Computed values

compound & space group & case & method & remark & result & measured \\
\hline
CuAl2Se4 & Fd-3m & - & SevenNet-l3i5 (machine-learned potential) & - & volume 21.0 Å³ per atom & - \\
monoclinic Mg4SSeTe2 & Pm & - & SevenNet-0 (machine-learned potential) & - & bulk modulus 40 GPa & - \\
corundum-type Rh2O3 & - & +3% biaxial strain in the (0001) plane & r2SCAN+D3(BJ) & without LO-TO splitting & highest zone-center phonon frequency 607 cm⁻¹ & - \\
hexagonal TiTaC2 & P-6m2 & - & GGA-PBEsol & - & density of states within about 0.2 eV of the Fermi level 0.291 states/eV per atom; mean Fermi velocity 6.013 10⁵ m/s & - \\
cubic Ni4SiGeO8 & F-43m & -4.5% biaxial strain in the (001) plane, other dimensions held & LDA & - & largest spin moment on one atom 1.519 μB & - \\
perovskite YCrO3 & - & - & mBJ & not the ground state & largest spin moment on one atom 2.731 μB & ordered moment 2.96 μB (for Cr, 4.2 K) \\
trigonal HgZn3S2Te2 & P3m1 & - & PET-OMat-S (machine-learned potential) & - & formation energy -0.42 eV per atom & - \\
tetragonal GaIn2NAs2 & I-4m2 & - & GGA-PBE & - & formation energy -0.03 eV per atom & - \\
W4Se3Te5 & Pm & - & PBE+D3(BJ) & - & volume 23.0 Å³ per atom & - \\
rhombohedral InGa3P4 & R3m & - & GGA-PBE & - & formation energy -0.35 eV per atom & - \\
InP & - & +2.4% shear strain between [110] and [001] & PBE+D3(BJ) & - & calculated smallest direct gap 0.464 eV & unstrained InP (F-43m): band gap 1.35 eV (300 K) \\
trigonal In2AlNAs2 & P3m1 & - & GGA-PBE & - & density of states within about 0.2 eV of the Fermi level 0.111 states/eV per atom & - \\
rhombohedral LiTaO3 & R3 & R3 order with 71% unlike pairs & GGA-PBE & - & density 6.300 g/cm³; mean distance to the nearest neighbour 1.953 Å & LiTaO3 (R3c): density 7.5 g/cm³ (single crystal) \\
tetragonal TlGaSSe & P4/mmm & - & GGA-PBE & - & density of states within about 0.2 eV of the Fermi level 0.438 states/eV per atom; mean Fermi velocity 8.441 10⁵ m/s & - \\
Sn3SeS5 & - & isolated sheet & HSE06@PBE & - & calculated smallest direct gap 2.513 eV & - \\
hexagonal Co3Au3Sn2 & P-6m2 & - & GGA-PBEsol & - & density of states within about 0.2 eV of the Fermi level 1.114 states/eV per atom; spin polarisation near the Fermi level -59.65 %; largest spin moment on one atom 1.130 μB & - \\